Computed values

An In substitutional on Ge (InGe) in MnCo2Ge (manganese cobalt germanide) (Fm-3m, #225) (substituted fraction x = 1/8) was studied in DFT-r2SCAN, where its lattice constant a equals 5.717 Å, its mean distance between the dopant and its 8 nearest neighbours equals 2.560 Å and its atomic volume change ΔΩ/Ω_0 equals 1.690 %.
Within DFT-r2SCAN, ZrIr2Cu intermetallic (P4/mmm, #123) is found to have a lattice constant a of 3.992 Å and a c-axis length of 3.773 Å.
Within DFT-r2SCAN, a Ge substitutional on Sn (GeSn) in Zr3SnN (zirconium tin nitride) (Cmcm, #63) (substituted fraction x = 1/6) is found to have a lattice constant a of 3.486 Å, a b of 11.66 Å, a c-axis length of 8.914 Å, a mean distance between the dopant and its 8 nearest neighbours of 2.888 Å and an atomic volume change ΔΩ/Ω_0 of -1.439 %.
La3SO3 (R-3, #148) was studied in DFT-HSE06, where its lattice constant a equals 6.988 Å, its c-axis length equals 20.72 Å, its density ρ equals 5.650 g/cm3, its nearest-neighbor distance averaged over all atoms equals 2.492 Å and its average distance from S to its 6 nearest neighbors equals 3.027 Å.
Within DFT-r2SCAN, a Cd substitutional on Hg (CdHg) (next to 2 Se and 2 Te) in Hg2Zn4SeTe5 (Cm, #8) (substituted fraction x = 1/6) is found to have a lattice constant a of 14.52 Å, a b of 4.377 Å, a c-axis length of 12.43 Å, a mean distance between the dopant and its 4 nearest neighbours of 2.758 Å and an atomic volume change ΔΩ/Ω_0 of -0.051 %.
A Ba substitutional on Rb (BaRb) in ordered Rb0.5K0.5Cl (Fm-3m, #225) (substituted fraction x = 1/8) was studied in DFT-r2SCAN, where its lattice constant a equals 7.774 Å, its mean distance between the dopant and its 8 nearest neighbours equals 3.244 Å and its atomic volume change ΔΩ/Ω_0 equals 2.296 %.
Within DFT-PBEsol, a Pb substitutional on Co (PbCo) in CsCl-type CoAl (substituted fraction x = 1/16) is found to have a lattice constant a of 2.873 Å, a mean distance between the dopant and its 8 nearest neighbours of 2.673 Å and an atomic volume change ΔΩ/Ω_0 of 5.542 %.
Within DFT-r2SCAN, HfTaNb intermetallic (I4mm, #107) is found to have a lattice constant a of 3.380 Å, a c-axis length of 10.21 Å, a density ρ of 12.88 g/cm3, a nearest-neighbor distance averaged over all atoms of 2.851 Å and a minimum nearest-neighbour distance of 2.771 Å.
AlGaS2Se (Cm, #8) was studied in DFT-HSE06, where its lattice constant a equals 12.69 Å, its b equals 3.698 Å, its c-axis length equals 5.431 Å, its density ρ equals 3.452 g/cm3, its nearest-neighbor distance averaged over all atoms equals 2.305 Å and its average distance from Se to its 2 nearest neighbors equals 2.316 Å.
MgZrPd2 intermetallic (Cmcm, #63) was studied in DFT-r2SCAN, where its lattice constant a equals 4.392 Å, its b equals 7.600 Å, its c-axis length equals 8.564 Å, its density ρ equals 7.630 g/cm3, its nearest-neighbor distance averaged over all atoms equals 2.706 Å and its average distance from Pd to its 11 nearest neighbors equals 2.830 Å.
A Ni substitutional on Pt (NiPt) (next to 8 Pt and 4 Sc) in ScPt5Pd2 intermetallic (C2/m, #12) (substituted fraction x = 1/20) was studied in DFT-r2SCAN, where its lattice constant a equals 5.564 Å, its b equals 5.565 Å, its c-axis length equals 8.397 Å, its mean distance between the dopant and its 12 nearest neighbours equals 2.747 Å and its atomic volume change ΔΩ/Ω_0 equals -0.691 %.
Sc2Ti2Ir3 intermetallic (C2/m, #12) was studied in DFT-r2SCAN (remark: doubtful: a label or description may not fit the structure that was computed), where its lattice constant a equals 7.573 Å.
Within DFT-PBEsol, Hf2CrN3 (hafnium chromium nitride) (Immm, #71) is found to have a lattice constant a of 3.115 Å, a b of 4.435 Å and a c-axis length of 9.204 Å.
K substituting for Ba in Ba2IrO4 (I4/mmm) (1 in 10) was studied in DFT-r2SCAN, where its lattice constant a equals 3.988 Å, its c-axis length equals 13.39 Å, its mean distance between the dopant and its 9 nearest neighbours equals 2.850 Å and its atomic volume change ΔΩ/Ω_0 equals -0.793 %.
Ru2Co3Ni (Pm) was studied in DFT-r2SCAN, where its lattice constant a equals 6.051 Å, its b equals 2.599 Å and its c-axis length equals 9.312 Å.
Within DFT-HSE06, OsRuP4 (osmium ruthenium phosphide) (P2/m, #10) is found to have a lattice constant a of 5.087 Å, a b of 2.888 Å and a c-axis length of 5.884 Å.